DFT results

Task: estimate the RPBE//rev-vdW-DF2 result for the surface reaction RuO(CH2CHCHCH2)_ads → RuO_ads + CH2CHCHCH2_ads over Ru(0001) (remark: this method puts whole depositions too far uphill).
Answer: ΔrE for separately adsorbed species -0.06 eV

Task: estimate the RPBE//rev-vdW-DF2 result for the bond-breaking step MoBr4* → MoBr3* + Br* on iodine-precovered molybdenum (110), 5.3 I nm⁻² (lateral cell area: 1.12 nm²) (remark: this method puts whole depositions too far uphill; the layer rearranges into a higher form than its reference, and a lower one may exist).
Answer: ΔrE for separately adsorbed species -0.73 eV

Q: What does HSE06-D3(BJ)//r²SCAN+rVV10 give for the reaction O-SiH2(NHtBu)* + NH3 → O-SiH2(NH2)* + tBuNH2 (co-reactant's ligand exchange; following O-H* + SiH2(NHtBu)2 → O-SiH2(NHtBu)* + tBuNH2; the grafted Si is bonded to one O of the surface) on α-cristobalite SiO2(101) terminated by 4.9 non-geminal single silanol groups per nm² (lateral cell area of 1.63 nm²) (remark: not checked against measurements; the by-product is still bonded)?
A: The reaction energy ΔE, separated reactants → adsorbed products (before desorption) is 0.02 eV and the desorption energy of the gaseous product is 0.42 eV.

Q: What does optB88-vdW//rev-vdW-DF2 give for the reaction Ir(acac)(CO)2* → Ir(acac)(CO)* + CO* on Ir(111) (acac: acetylacetonate) (remark: this method puts whole depositions too far uphill)?
A: The ΔrE for separately adsorbed species is -0.08 eV.

Q: What does RPBE//r²SCAN+rVV10 give for the reaction N-H* + N-Si(SiCl3)Cl2* → (N)2Si(SiCl3)Cl* + HCl (later ligand exchange; following N-H* + Si2Cl6 → N-Si(SiCl3)Cl2* + HCl; the grafted Si is bonded to one NH of the surface; SiCl3 = trichlorosilyl) on β-phase Si3N4(0001) with surface group densities of 6.0 nm⁻² (NH2) and 6.0 nm⁻² (NH) (lateral cell area of 1.50 nm²) (remark: not checked against measurements)?
A: The reaction energy to separated products at the most favorable site found is 1.05 eV.

Task: estimate the r²SCAN+rVV10 result for the reaction As (adatom) + Si (top layer) → As (top layer) + Si (adatom) (an adatom's exchange into the top layer) on clean Si(001)-2×1 (2.36 nm² cell) (remark: not checked against measurements; a bare dimer is flat rather than buckled in some state).
Answer: energy change of the reaction -0.36 eV

Task: estimate the r²SCAN+rVV10 result for the reaction C4H10N* → C4H9* + HN* at a full inhibitor layer of butylamine (bound by BuNH2 → C4H10N* + ½ H2; 6.1 per nm²) on bare W(110) slab (slab cell with a surface area of 1.48 nm²) (remark: this method missed its lab check on layers' densities and losses; the products may lie far above their lowest places).
Answer: ΔEr (products adsorbed on the surface) -0.35 eV

Q: What does rev-vdW-DF2 give for the reaction RhO(Cp)* → Rh(Cp)* + O* on Rh(211) (remark: this method puts whole depositions too far uphill; a bond is so stretched that an adsorbate may be little more than its pieces)?
A: The ΔrE for separately adsorbed species is -0.02 eV.

Q: What does RPBE//r²SCAN+rVV10 give for the etch step *HfF4 + *O + HF(g) + H2O(g) → *HfF4-F + *O-H + H2O(g) (HF splitting its H-F bond over HfF4 and O, with H2O as the proton's relay) on a-HfO2 with 6.7 F/nm² (Hf site, CN = 7, starting bonds (Å): O 1.96/2.03/2.03, F 2.16/2.18/2.25/2.43, cell 1.19 nm²) (remark: not checked against measurements; one patch of a glass that a learned potential made; one site of one small amorphous model; other bonds change too; the product isn't quite the equation's; the surface is metastable, as it has a lower form)?
A: The energy of reaction between the separated reactants and the separated products is -0.87 eV, the reaction energy before product desorption, relative to the separated reactants is -1.11 eV and the product desorption energy is 0.24 eV.

Q: What does rev-vdW-DF2 give for the reaction Ti(CH3CH(CH3)O)3(CH3C(CH3)O)* → Ti(CH3CH(CH3)O)3* + CH3C(CH3)O* on Si-terminated C54-TiSi2(111) (remark: this method puts whole depositions too far uphill)?
A: The ΔrE for separately adsorbed species is -0.27 eV.

Q: What does r²SCAN+rVV10 give for the reaction [C2H3O2]* + MoO2Cl2 → Cl* + [C2H3O2]MoO2Cl* at a full inhibitor layer of acetic acid (bound by AcOH → C2H3O2* + ½ H2; 5.6 per nm²) on bare (100) face of TiN (slab cell with a surface area of 1.78 nm²) (remark: not checked against measurements; in the adsorbed product the ligand only bridges to the surface)?
A: The ΔE, separated reactants → adsorbed products is -0.16 eV.